compound & symmetry & theory & result \\
\hline
C$_{22}$H$_{38}$O$_{6}$ & No. 1 & r2SCAN+rVV10 & ⟨V$_{Bader}$⟩(C) 8.2 Å3; ⟨V$_{Bader}$⟩(H) 6.3 Å3; ⟨V$_{Bader}$⟩(O) 14.9 Å3 \\
CuAgAu$_{14}$ & No. 38 & r2SCAN & ⟨V$_{Bader}$⟩(Cu) 12.1 Å3; ⟨V$_{Bader}$⟩(Ag) 15.3 Å3; ⟨V$_{Bader}$⟩(Au) 17.7 Å3 \\